Calculated properties

amorphous InGaZnO4 generated with a cooling rate of 3 K/ps, H atom (neighbours Zn at 1.67 Å (which has 4 O), Zn at 1.71 Å (3 O); nearest O at 2.26 and 2.35 Å) with the most spin in its sphere at interstitial H (charge 0; as H on metal; nearest metals Zn at 1.7 Å, Zn at 1.7 Å, Ga at 2.8 Å, In at 3.1 Å and In at 3.2 Å)
functional: LAK on r2SCAN geometries
remark: a learned potential made the glass; the structure isn't a minimum in HSE06; this form is never the stable one in HSE06
net s spin on the atom (in its PAW sphere): 0.173 electrons